Computed values

We ran GLLB-SC on ordered ZnSe₀.₅S₀.₅ [Cm, No. 8] and found that its calculated bandgap energy is 2.85 eV.